First-principles data

When the 119Sn Mössbauer spectrum of Pd3AuSn (C2/c) is calculated with r²SCAN, the Sn isomer shift relative to CaSnO3 or SnO2 is 1.56 mm/s, the electric quadrupole splitting at the tin nucleus is 0.50 mm/s, the Vzz at the Sn nucleus is 5.22 ×10²¹ V/m² and the electric field gradient asymmetry η at the tin nucleus is 0.99.

We ran r²SCAN on the 119Sn Mössbauer spectrum of Pd3Sc2Sn (P-3m1) and found that its Sn isomer shift relative to CaSnO3 or SnO2 is 1.45 mm/s, its electric quadrupole splitting at the tin nucleus is -0.05 mm/s, its Vzz at the Sn nucleus is 0.55 ×10²¹ V/m² and its electric field gradient asymmetry η at the tin nucleus is 0.00.